Computed values

amorphous InZnO_x (In/Zn = 1/5), Zn atom (neighbours O at 1.92, 1.96 and 1.97 Å; nearest metal Zn at 2.91 Å; 4.09 Å from the defect) at an O vacancy holding one H (charge 0; as H on metal; the missing O was bonded to 1 In and 3 Zn; nearest metals Zn at 1.9 Å, Zn at 2.2 Å, Zn at 2.2 Å, In at 2.7 Å and Zn at 3.1 Å)
functional: HSE06 on r2SCAN geometries
remark: not checked against measurements; a learned potential made the glass; it may ionize in a larger cell; the isotropic part lacks core polarization; this form is never the stable one in HSE06
a_iso(⁶⁷Zn): 156 MHz
smallest-magnitude principal value of the ⁶⁷Zn hyperfine tensor: 148 MHz
⁶⁷Zn HFC tensor principal value of intermediate magnitude: 151 MHz
principal ⁶⁷Zn hyperfine coupling constant of largest magnitude: 170 MHz

Σ9 (221) symmetric tilt grain boundary about the [1-10] axis in fcc Ag, pulled along its normal at 0 K with the lateral lattice held, 80-site bicrystal 5.8 Å across at its narrowest with boundaries 14 Å apart, 450 eV cutoff, strain counted from the clean bicrystal's length, tension positive
functional: RPBE
σnn(ε = 12%): 4.9 GPa
σnn(ε = 15%): 5.1 GPa

hafnium(IV) oxide in Pca21, No. 29, complex of yttrium incorporated on the hafnium sublattice and an oxygen vacancy (Y_Hf–V_O), charge +2, spin 1/2, on the O site with 3 Hf at a mean 2.10 Å, about C1 symmetry, nucleus: Hf with 7 O at 2.01 to 2.25 Å, 3.09 Å from the atom with the most spin
functional: PBEsol on HSE06 geometries
remark: the electron may be partly the host's own; the isotropic part lacks core polarization
isotropic component of the ¹⁷⁷Hf hyperfine tensor: -5.83 MHz
axial part (A∥ − A_iso)/2 of the ¹⁷⁷Hf hyperfine tensor: -0.18 MHz

bare (110)-oriented molybdenum surface, O atom (bonded to C; one of 3 alike) of intact adsorbed Cr(CO)6, coverage 0.89 per nm²
functional: RPBE ΔSCF on r2SCAN+rVV10 geometries
remark: not checked against measurements; a charge-transfer final state, so the main line may lie higher
O 1s binding energy shift relative to O bonded to C in gas-phase Cr(CO)6 (work function of the adsorbate-free surface added): -2.53 eV

an N vacancy near the interface of Si3N4 on the polar faces of GaN, 1.5 Å into the amorphous Si3N4 from interface 1, the Ga face, (0001), of GaN against Si3N4
functional: HSE
remark: one site in one model; a metastable level; the defect moves or rebonds away from this site; this method missed its lab check
energy of the +1/0 transition level relative to the valence-band edge of GaN: 2.58 eV
energy of the 0/-1 transition level relative to the valence-band edge of GaN: 2.03 eV

reaction Cu(P(CH3)3)(acac)(g) + 7/2 O3(g) → Cu(s) + CH3C(O)CHCO(g) + P(CH3)3(g) + CO2(g) + 7/2 O2(g) + 3/2 H2O(g), acac: acetylacetonate
functional: RPBE//rev-vdW-DF2
remark: this method missed its lab check, putting depositions too far uphill
electronic energy of reaction: -11.07 eV
reaction free energy at 200 °C with each gas at 1 bar: -13.65 eV
reaction free energy at 300 °C with each gas at 1 bar: -14.17 eV
reaction free energy at 400 °C with each gas at 1 bar: -14.69 eV

tetragonal rutile tin(IV) oxide, complex of antimony incorporated on the tin sublattice and a tin vacancy (Sb_Sn–V_Sn), charge -2, spin 1/2, about C1 symmetry, nucleus: O with 3 Sn at 2.07 to 2.09 Å, 2.62 Å from the atom with the most spin
functional: HSE
remark: not fully relaxed
smallest-magnitude principal value of the ¹⁷O hyperfine tensor: -0.76 MHz
intermediate-magnitude principal value of the ¹⁷O hyperfine tensor: -1.48 MHz
¹⁷O principal hyperfine coupling constant (largest in magnitude): -37.2 MHz
core-polarization contribution to the ¹⁷O isotropic hyperfine coupling constant: 9.80 MHz

α-cristobalite SiO2(101) with 4.9 single silanols per nm², reaction O-Ta(NMe2)4* → O-TaH(NMe2)3* + MeN=CH2 (β-hydride elimination; following O-H* + Ta(NMe2)5 → O-Ta(NMe2)4* + HNMe2; the grafted Ta is bonded to one O of the surface), 1.63 nm² cell
functional: r2SCAN+rVV10
remark: the saddle may be that of another motion; charges from the smooth valence density
atoms-in-molecules (Bader) charge on the reacting tantalum in the activated complex: 2.57 e
atoms-in-molecules (Bader) charge on the reacting carbon in the activated complex: 0.69 e
atoms-in-molecules (Bader) charge on the reacting nitrogen in the activated complex: -1.33 e
atoms-in-molecules (Bader) charge on the reacting hydrogen in the activated complex: -0.45 e